crystal; space group; system; functional; remark; result
Pt4PdAu; P4/mmm; (101) surface, 10.8 Å film; PBEsol; -; DOS within ~0.2 eV of E_F 1.519 states/eV per atom
AcBiNa2Se4; P2/m, monoclinic; -; r²SCAN+rVV10; -; "calculated maximum gap around the Fermi energy 1.773 eV; calculated energy separation between the highest filled and lowest empty states 1.773 eV"
SrCuGe; I41md; (110) surface, 4.6 Å film; vdW-DF3-opt1; -; vacuum work function 2.81 eV
UPt3; P63/mmc; (10-10) surface, 9.8 Å film; PBEsol; -; surface energy 1.89 J m-2
Cu2Y3Zn4; -; thin film exposing the (001) face, film thickness ~8 Å, plane indexed on the ordered lattice; LDA; -; DOS within ~0.2 eV of E_F 0.955 states/eV per atom
GeNiZr; P63mc, hexagonal; (10-10) surface plane, 7.1 Å thick layer; HSEsol; -; DOS within ~0.2 eV of E_F 0.384 states/eV per atom
Cd3S2Te; P63mc, hexagonal; (10-10) surface plane, 11.1 Å thick layer; r2SCAN; -; surface energy 0.26 J m-2
dicalcium nitride hydride; Fd-3m, cubic; -; PBEsol0; -; "calculated maximum gap around the Fermi energy 3.104 eV; calculated energy separation between the highest filled and lowest empty states 3.104 eV"
Cu2NiRh; R-3m, rhombohedral; (11-20) surface plane, 6.4 Å thick layer; HSE06; -; net spin moment 0.44 μB/atom
HfS2Se2Ti; P2/m, monoclinic; point defect In(Ti), 1 of 4 replaced; r²SCAN+D3(BJ); -; substitution energy E_sub 3.27 eV
hexagonal zirconium monophosphide; P63/mmc, hexagonal; point defect B(P) (site 1 of 2), 1 of 16 replaced; WC; doubtful: it includes the strain energy of another functional's geometry; substitution energy E_sub 1.71 eV
CaIrY; -; thin film exposing the (110) face, ca. 7 Å thick; PBEsol; -; "unit-cell parameter a 4.754 Å; unit-cell parameter b 6.723 Å; average nearest-neighbor distance 2.793 Å; distance between the outermost atomic planes 5.163 Å"
Pb4Se4SnTe; Cm, monoclinic; (010) surface plane, 8.7 Å thick layer; HSE06; -; ionization potential 4.79 eV
LaPd5; Cmmm; -; PBEsol; -; DOS within ~0.4 eV of E_F 0.744 states/eV per atom
Ba6Ni5O15; R32, rhombohedral; point defect Pd(Ni) (site 2 of 3), 1 of 5 replaced; HSE06; doubtful: it includes the strain energy of another functional's geometry; substitution energy E_sub 1.10 eV
CoFe2Mn2; I4/mmm, tetragonal; point defect Mg(Mn), 1 of 10 replaced; HSE06; doubtful: it includes the strain energy of another functional's geometry; substitution energy E_sub -1.55 eV
InPd3; Fmmm, orthorhombic; -; LDA; -; volume per atom 15.3 Å³/atom
KSrNb2O6F; Immm; neutral O vacancy (site 2 of 4), 44-atom cell; PBEsol; doubtful; "total spin magnetic moment of the cell 0.444 Bohr magnetons; maximum site-projected spin moment 0.036 Bohr magnetons"
Cd5O6Zn; P31m, trigonal; -; PBEsol; -; Debye temperature Θ_D from the average sound velocity 232.2 K
Mo3Ta; Fm-3m, cubic; (110) surface plane, 6.7 Å thick layer; r2SCAN; -; "average nearest-neighbor distance 2.693 Å; slab thickness d between the centres of the outermost atoms 4.475 Å; shortest interatomic contact 2.659 Å"
Pt3W; Pmmn, orthorhombic; (100) surface plane, 9.1 Å thick layer; PBEsol; -; surface energy 2.24 J m-2
Hf3IrMn2; P4/mmm, tetragonal; point defect Ni(Mn), 1 of 8 replaced; r2SCAN; -; "unit-cell parameter a 3.177 Å; c-axis lattice parameter 9.579 Å; mean dopant–neighbour distance over the 8 closest atoms 2.752 Å; relative change in volume per atom -0.321 %"
CuHf5Zn4; P4/mmm, tetragonal; (110) surface plane, 9.2 Å thick layer; HSE06; -; DOS within ~0.2 eV of E_F 0.667 states/eV per atom
SrTeF6; C2/m; (100) surface, 8.9 Å film; r²SCAN+D3(BJ)+SOC; -; ionization potential 7.79 eV